compound	space group	system	theory	remark	formation energy [eV per atom]
Zn3GaAlSe6	R3m	-	LDA	-	-0.6
CdHfN2	I41/amd	-	SG4	-	-0.8
HfTaMo2	Fm-3m, No. 225	-	SCAN	-	-0.1
TiHf2Ga	P4/mmm, No. 123	-	r2SCAN-L	-	-0.2
Ag2TeS	Cmc21	-	HSE06	-	-0.1
MgNi2B2	I4/mmm, No. 139	-	r²SCAN	-	-0.3
Zr4BN3	Pm-3m, No. 221	-	RPA@r2SCAN	-	-1.6
ordered GaAs0.5Sb0.5	Pmn21, No. 31	-	WC	doubtful: it includes the strain energy of another functional's geometry	-0.2
MgLaPd2	R-3m, No. 166	-	PBEsol	-	-0.7
Sr2Ca2Ru4Si3Ge	I4mm, No. 107	-	r²SCAN	-	-0.7
TaWMo2N4	P-3m1	-	r2SCAN-L	-	-0.6
ZrNbB4	Pmmm, No. 47	superlattice, 1/1 stacking	r²SCAN	-	-0.9
Ag4Sn2S2TeSe3	P1, No. 1	-	PET-OMat-S (machine-learned potential)	-	-0.2
KLiSeO4	F-43m	-	PBEsol	-	-1.4
Cu3NbSe2Te2	Cmm2, No. 35	-	LDA	doubtful: it includes the strain energy of another functional's geometry	-0.3
TiWNiAl	F-43m, No. 216	-	optB88-vdW	-	-0.1